Simulation summary

titanium gold nitride (Ti3AuN) (space group No. 221) by r2SCAN+D3(BJ)-ATM → ΔH<sub>f</sub> -1.2 eV atom⁻¹
ZnAl<sub>2</sub>Te<sub>4</sub> (zinc aluminum telluride) (space group P-42m) by PBEsol → ΔH<sub>f</sub> -0.4 eV atom⁻¹
MgCd<sub>4</sub>SeTe<sub>4</sub> (space group Imm2) by PET-OMat-S (machine-learned potential) → ΔH<sub>f</sub> -0.6 eV atom⁻¹
Ga<sub>2</sub>S<sub>2</sub>Se (space group Imm2) by r2SCAN+D3(BJ) (remark: doubtful: it includes the strain energy of another functional's geometry) → ΔH<sub>f</sub> -0.8 eV atom⁻¹